Calculated properties

At the PET-OMAD-S (machine-learned potential) level, a (001)-oriented surface of MnP-type PdSi (9.1 Å film) shows a surface energy of 1.67 J/m². According to PET-OMat-S (machine-learned potential), a (110)-oriented surface of B2 NiAl (Pm-3m, no. 221) (14.3 Å film) has a surface energy of 1.57 J/m².